Simulation summary

- Zn2HfSnO6 (space group R3), ε_[0001] = -1%, uniaxial: PBE mean electron mass 0.28 m_e